Crystal, Space group, Method, Result, expt.
OsPS, P21/c, r2SCAN, density 9.23 g/cm³; E_coh 5.39 eV per atom, "density = 9.24 g/cm³ (arsenopyrite type, 298 K, X-ray density)"
NiHfS2Br2, "R-3m, no. 166", r2SCAN+rVV10, density 5.53 g/cm³; energy relative to competing phases 28 meV atom⁻¹; E_coh 4.70 eV per atom, -
BaAg2Hg2O4, "P4/nbm, no. 125", r2SCAN, density 8.24 g/cm³; energy relative to competing phases -11 meV atom⁻¹; E_coh 3.18 eV per atom, -
CdBrCl, "Pnma, no. 62", r2SCAN+D4, density 4.72 g/cm³; energy relative to competing phases 12 meV atom⁻¹, -
TlPb2S2F, "I4/mmm, no. 139", rev-vdW-DF2, density 7.65 g/cm³, -
AgPS3, C2/m, r2SCAN+D4, density 3.69 g/cm³; energy relative to competing phases 1 meV atom⁻¹, -
CsTaCl6, R-3, r2SCAN+rVV10, density 3.87 g/cm³; energy relative to competing phases 7 meV atom⁻¹; E_coh 4.04 eV per atom, -
magnesium orthostannate (Mg2SnO4), "R3m, no. 160", r2SCAN, density 4.82 g/cm³; energy relative to competing phases 75 meV atom⁻¹; E_coh 5.01 eV per atom, Mg2SnO4 (Fd-3m): density = 4.74 g/cm³
CaIn5N2, "P-3m1, no. 164", r2SCAN+rVV10, density 6.80 g/cm³; energy relative to competing phases 34 meV atom⁻¹; E_coh 3.49 eV per atom; density of states at the Fermi level 0.16 per eV per atom, -
SrMgBi2, "P4/nmm, no. 129", r2SCAN, density 6.82 g/cm³; E_coh 2.74 eV per atom; density of states at the Fermi level 0.236 per eV per atom, -
LiYSn, P63mc, r2SCAN, density 5.10 g/cm³; energy relative to competing phases -83 meV atom⁻¹; E_coh 3.74 eV per atom; density of states at the Fermi level 0.17 per eV per atom, -
sodium orthovanadate (Na3VO4), "Pmn2_1, no. 31", r2SCAN+rVV10, density 2.64 g/cm³; E_coh 4.82 eV per atom, Na3VO4 (cubic): density = 2.722 g/cm³
LuZnGaC2, "P3m1, no. 156", r2SCAN+D4, density 8.97 g/cm³, -
CsRb(N3)2, P4/mbm, r2SCAN, density 3.11 g/cm³; energy relative to competing phases 1 meV atom⁻¹; E_coh 3.96 eV per atom, -
Hf2WB2, "P4/mbm, no. 127", r2SCAN, density 14.01 g/cm³; energy relative to competing phases 84 meV atom⁻¹; E_coh 7.22 eV per atom; density of states at the Fermi level 0.41 per eV per atom, -
ZrNbSb, "P4/nmm, no. 129", PBE, density 8.00 g/cm³; energy relative to competing phases 15 meV atom⁻¹; E_coh 5.80 eV per atom; density of states at the Fermi level 0.65 per eV per atom, -
TiNbC2, "R-3m, no. 166", r2SCAN, density 6.39 g/cm³; energy relative to competing phases 0 meV atom⁻¹; E_coh 7.43 eV per atom; density of states at the Fermi level 0.30 per eV per atom, -
bismuth telluride (Bi2Te3), "C2/m, no. 12", r2SCAN+D4, density 7.55 g/cm³; energy relative to competing phases 67 meV atom⁻¹, Bi2Te3 (R-3m): density = 7.8587 g/cm³
Hf2GaSbPo2, P-4m2, r2SCAN, density 10.07 g/cm³; energy relative to competing phases 59 meV atom⁻¹; E_coh 4.27 eV per atom; density of states at the Fermi level 0.22 per eV per atom, -
LiCrSe2, "Pnnm, no. 58", r2SCAN, density 5.10 g/cm³; E_coh 3.54 eV per atom; density of states at the Fermi level 0.021 per eV per atom, -
yttrium orthoaluminate (YAlO3), "Pnma, no. 62", r2SCAN, density 5.35 g/cm³; energy relative to competing phases -2 meV atom⁻¹; E_coh 6.89 eV per atom, "density = 5.37 g/cm³ (perovskite, single crystal)"
SiB3N3H4, C2, r2SCAN+rVV10, density 1.45 g/cm³; E_coh 5.07 eV per atom, -
CaNiC, "P4_2/mmc, no. 131", r2SCAN, density 3.89 g/cm³; energy relative to competing phases 192 meV atom⁻¹; E_coh 4.83 eV per atom, -
SbTeBr, "Pnma, no. 62", r2SCAN+rVV10, density 5.56 g/cm³; energy relative to competing phases 10 meV atom⁻¹; E_coh 2.64 eV per atom, -
PbBr2O4, "Fddd, no. 70", r2SCAN, density 6.04 g/cm³; energy relative to competing phases 313 meV atom⁻¹; E_coh 2.57 eV per atom, -
RbHClF, "Pmn2_1, no. 31", r2SCAN, density 2.58 g/cm³; energy relative to competing phases 0 meV atom⁻¹, -
NaAlP2S6, "P-31c, no. 163", r2SCAN+rVV10, density 2.43 g/cm³; energy relative to competing phases 19 meV atom⁻¹; E_coh 3.80 eV per atom, -
thallium aluminum molybdate (TlAlMo2O8), "P-3m1, no. 164", r2SCAN, density 4.63 g/cm³; energy relative to competing phases -12 meV atom⁻¹; E_coh 5.56 eV per atom, -
K2BaNi2P2, "C2/m, no. 12", r2SCAN+rVV10, density 3.98 g/cm³; energy relative to competing phases 109 meV atom⁻¹; E_coh 3.57 eV per atom; density of states at the Fermi level 0.36 per eV per atom, -
ThZrB4, "P6/mmm, no. 191", PBEsol, density 8.78 g/cm³; density of states at the Fermi level 0.10 per eV per atom, -
Ga4P4Se3S13, P1, r2SCAN+rVV10, density 3.05 g/cm³; E_coh 3.58 eV per atom, -
hafnium nitride iodide (HfNI), "Cmcm, no. 63", r2SCAN+D4, density 6.95 g/cm³; energy relative to competing phases 8 meV atom⁻¹, -